| Formula | Space group | System | Theory | Result |
|---|---|---|---|---|
| orthorhombic K$_{2}$CuAgHf$_{2}$Se$_{6}$ | Amm2, orthorhombic | using the K$_{2}$CuAgHf$_{2}$S$_{6}$ cell parameters | PBEsol | median energy of the optical transitions 3.567 eV |
| cubic TiNiPb | F$\bar{4}$3m, cubic | using the TiPtPb cell parameters | SCAN+rVV10 | largest spin moment on one atom 0.000 μB |